DFT results

Crystal; Case; Method; Remark; Mo 3d5/2 binding energy (referenced to the Fermi level, calibrated to one measured line) [eV]; Mo 3d5/2 core-level shift with respect to the substrate line [eV]
Mo(110)-(2×1) with 0.5 ML of O in threefold hollow sites; "surface Mo atom (bonded to O and 10 Mo, and to O of the adsorbate; 1.1 Å below the adsorbate-free surface's top heavy atom) beside intact adsorbed CF3COOH, coverage 0.89 per nm²"; RPBE ΔSCF on r2SCAN+rVV10 geometries; "its lab check passed, but had no case like this; at best metastable, as a reacted form is lower"; 228.18; 0.28